Q: What does rev-vdW-DF2 give for adsorbed CH3CHC on Ni(111)?
A: The nearest surface Ni distance from adsorbate C is 1.84 Å, the longest C-C bond length in the adsorbate is 1.50 Å and the d(C–H) in the adsorbate is 1.10 Å.